Calculated properties

When a 2D form of HfZrS2TeSe is calculated with DFT-PBEsol (remark: doubtful: it includes the strain energy of another functional's geometry), the ΔE_mix vs. isostructural 2D HfZrS2Se2 and 2D HfZrS2Te2 is 4.252 meV/atom.